barium titanium oxide (Ba3TiO5) (I4/mcm), +1% biaxial strain in the (110) plane; rigid-ion Morse (force field); atomic volume: 18.2 Å^3/atom